Calculated properties

With r2SCAN+rVV10, we obtain for Cs2Ce2PuS6 [C2/m] a spontaneous magnetization of 0.19 T and an electron spin polarisation at εF of 100 %.
Calculations on β-sodium titanium(III) diphosphate with r2SCAN+U yield a spontaneous magnetization of 0.085 T.
Calculations on tetragonal MoFe₂Ni [I4̄m2] with r2SCAN yield a spontaneous magnetization of 0.88 T and an electron spin polarisation at εF of -9 %.
Calculations on orthorhombic Rb₂CuCrSe₄ [Fddd] with r2SCAN+rVV10 yield a spontaneous magnetization of 0.051 T and an electron spin polarisation at εF of 100 %.
With r2SCAN+U+rVV10, we obtain for monoclinic LiTi₂Cl₆ [C2/m] a spontaneous magnetization of 0.18 T.
Calculations on MnOF [P41212] with r2SCAN+U yield a spontaneous magnetization of 1.44 T.
With r2SCAN, we obtain for tetragonal Sr₅Ca₄ [I4/mmm] a spontaneous magnetization of 0.037 T and an electron spin polarisation at εF of -23 %.
With r2SCAN, we obtain for UW4C4 [P4/m] a spontaneous magnetization of 0.008 T and an electron spin polarisation at εF of -9 %.
With r2SCAN+U, we obtain for trigonal TlCeMgBr₆ [P3̄1c] a spontaneous magnetization of 0.036 T.
Calculations on monoclinic MnSe₂Br [C2/m] with r2SCAN+rVV10 yield a spontaneous magnetization of 0.37 T and an electron spin polarisation at εF of 73 %.
With r2SCAN+rVV10, we obtain for trigonal NaTlPuCl₆ [P3̄1c] a spontaneous magnetization of 0.17 T.
Calculations on Fe5Ge2 [C2/m] with r2SCAN yield a spontaneous magnetization of 1.75 T and an electron spin polarisation at εF of -39 %.
With r2SCAN, we obtain for tetragonal USnN [P4/nmm] a spontaneous magnetization of 0.35 T and an electron spin polarisation at εF of 71 %.
Calculations on rhombohedral MnIn₂TiO₆ [R3] with r2SCAN+U yield a spontaneous magnetization of 0.49 T.
Calculations on monoclinic La₈Al₃Ge₉ [C2/m] with r2SCAN yield a spontaneous magnetization of 0.031 T and an electron spin polarisation at εF of -6 %.
Calculations on trigonal TiCr₃Ge₂C₂ [P3m1] with r2SCAN yield a spontaneous magnetization of 0.21 T and an electron spin polarisation at εF of 7 %.